Calculations on the transition state for formation of Co(SiH3)Cl and SiH3Cl from CoCl2 and Si2H6 by homogeneous vapor-phase silylation (quartet surface) with ωB97X-D3(BJ) yield an integrated spin density on the atoms of reactant 1 of 2.75.
With r²SCAN+rVV10 on rev-vdW-DF2 geometries, we obtain for an ordered monolayer of the sulfonic acid C10H5F17O3S (R-SO3H → RSO3* + H*, R = 1H,1H,2H,2H-perfluorodecyl, H* on a surface anion) on bare monoclinic HfO2(001) (2.53 molecules per nm², 2 per cell) (remark: not checked against measurements; the surface may rebuild to a lower form; includes a rearrangement of the surface) an energy change per molecule on reaction of the gas with the uncoated surface (negative if energy is released) of -4.18 eV.
With r²SCAN+rVV10, we obtain for one adsorbed Al atom on an Ir(100) substrate a shortest interatomic distance to Ir at the top of the lowest hopping barrier of 2.39 Å, a zTS − z_top(clean) for the lowest-barrier hop of 1.98 Å, a Bader charge at the transition state for the most favourable hop of 1.31 e and an unsigned Hirshfeld spin moment of the adatom in the transition state for the easiest hop of 0.25 Bohr magnetons.
With optB86b-vdW on r²SCAN geometries, we obtain for the Ga_{i} defect in NbC [Fm-3m] (remark: not checked against measurements; it pushes an atom of C off its site) a heat of solution of Ga from bulk gallium of 7.39 eV.